PBEsol gives Fe3Co4Ge2 (space group P-3m1) a softest optical mode frequency at q = 0 (negative if unstable) of 121.0 cm^-1.
GAM predicts that HfTa2CN2 (space group Immm) has a theoretical energy band gap of 0.00 eV.
BEEF-vdW predicts that Mg3ZnO4 (space group Imm2) has a theoretical energy band gap of 2.58 eV.
PBEsol gives RhIn2 (space group Fm-3m) a softest optical mode frequency at q = 0 (negative if unstable) of 144.2 cm^-1, an electron-phonon mass enhancement parameter λ of 0.332 and an average distance an electron travels between collisions at 300 K of 12.66 nm.
mBJ predicts that Li4BaAs2 (space group R-3m) has an electron effective mass of 0.51 m_0.
r2SCAN+D3(BJ) gives InGaSSe (space group Cm) a theoretical lowest direct bandgap of 1.966 eV.
r²SCAN gives CsHI2 (space group I4/mcm) a static relative permittivity of 7.9.
PET-OMAD-S (machine-learned potential) predicts that AgAlSe2 (space group P-4m2) ((001) in-plane biaxial strain of +0.75%) has an average κL at 300 K of 1.954 W m-1 K-1, a κph(300 K) perpendicular to the c axis of 2.271 W m-1 K-1, a lattice contribution to the c-axis thermal conductivity at 300 K of 1.322 W m-1 K-1 and a direction-averaged lattice contribution to the thermal conductivity at 300 K with every element isotopically pure of 1.966 W m-1 K-1.
HSE06 predicts that Ca2IrPtZn (space group Cm) has an average volume per atom of 20.7 Å³ per atom.
r²SCAN gives LiZn2GaS4 (space group I-42m) a ρ_calc of 3.544 g/cm3, a ⟨dNN⟩ of 2.310 angstrom, a lattice parameter a of 5.451 angstrom, a c of 10.59 angstrom and a mean S-site bond distance (CN = 4) of 2.338 angstrom.
r²SCAN gives Li2MgGa (space group Fm-3m) a room-temperature resistivity of 10.6 μΩ·cm.
vdW-DF3-opt2 gives HgPb2Br4 (space group C2/m) an average volume per atom of 36.7 Å³ per atom.
PET-OMat-S (machine-learned potential) predicts that YZr2Rh3 (space group P4/mmm) has a B0 of 127 GPa.
DD-RSH-CAM gives LiTiRhSi (space group F-43m) a theoretical energy band gap of 1.68 eV.
MACE-MPA-0 (machine-learned potential) gives Pt3Se6S2 (space group P1) an average volume per atom of 20.5 Å³ per atom.
PBEsol predicts that BaTiNiAs2 (space group I-4m2) has an isotropic shear modulus μ (Hill approximation) of 34.53 GPa, a polycrystalline Young's modulus (Hill) of 89.04 GPa, an elastic stiffness c11 of 120.6 GPa, an elastic stiffness c12 of 52.51 GPa, an elastic stiffness c13 of 50.41 GPa and an elastic stiffness c33 of 92.09 GPa.
PET-OMat-S (machine-learned potential) predicts that Ga2Al2AsSb3 (space group R3m) (on the lattice of Ga2Al2PSb3) (remark: without LO-TO splitting) has a top zone-centre optical mode of 358 cm^-1.
HSE06 gives BaCa3MgTe5 (space group Cm) (remark: doubtful: it includes the strain energy of another functional's geometry) a formation enthalpy of -1.66 eV atom⁻¹.
DD-PBE0 predicts that MgBeGe2P4 (space group I-4) (on the lattice of MgBeSi2P4) has a theoretical lowest direct bandgap of 1.759 eV.
r²SCAN predicts that Ta4Mo (space group R-3m) has a mean density of states in a window of roughly ±0.2 eV centred on EF of 1.036 states/eV per atom.
r²SCAN gives InGa2AsP2 (space group I-4m2) a softest optical mode frequency at q = 0 (negative if unstable) of 72.60 cm^-1, an average κL at 300 K of 35.15 W m-1 K-1, a κph(300 K) perpendicular to the c axis of 38.53 W m-1 K-1 and a direction-averaged lattice contribution to the thermal conductivity at 300 K with every element isotopically pure of 35.88 W m-1 K-1.
PBEsol gives FrRbAg2Te2 (space group P-3m1) (in the unit cell of FrKAg2Te2) a theoretical lowest direct bandgap of 0.464 eV.
HSE06+D3(BJ) predicts that InGaAt6 (space group C2) has a theoretical lowest direct bandgap of 1.397 eV.
PBEsol gives GeO2 (space group I41/amd) a softest optical mode frequency at q = 0 (negative if unstable) of 192.7 cm^-1.
PET-OMAD-S (machine-learned potential) gives BaGaSb (space group P3m1) (remark: without LO-TO splitting) a top zone-centre optical mode of 161 cm^-1.
PET-OMat-S+D3(BJ) (machine-learned potential) predicts that NaHg2AlS4 (space group I-42m) has a formation enthalpy of -0.74 eV atom⁻¹.
LDA predicts that CdZn3S4 (space group Amm2) (-1.6% biaxial strain in the (001) plane) has an average volume per atom of 19.7 Å³ per atom.
HSE06 gives SnHgS2 (space group P3m1) (+1.5% strain along [11-20], no Poisson relaxation) (remark: doubtful: two programs disagree under PBEsol) a theoretical energy band gap of 0.51 eV.
rev-vdW-DF2 predicts that K3AuI2 (space group I4/mmm) has a theoretical lowest direct bandgap of 3.089 eV.
SevenNet-l3i5 (machine-learned potential) gives GaAlB2P4 (space group Amm2) a B0 of 137 GPa.
r²SCAN gives TlRbSe (space group F-43m) an electron effective mass of 0.61 m_0.
PET-OMAD-S (machine-learned potential) gives SiGe (space group P-3m1) an isotropic shear modulus μ (Hill approximation) of 46.63 GPa, a polycrystalline Young's modulus (Hill) of 116.2 GPa, an energy relative to zinc blende of 6.01 meV per atom, a Poisson's ratio from the Hill-averaged bulk and shear moduli of 0.246, a Vickers hardness predicted by an empirical model of 7.042 GPa and an aggregate compressional wave velocity VP of 5.928 km s⁻¹.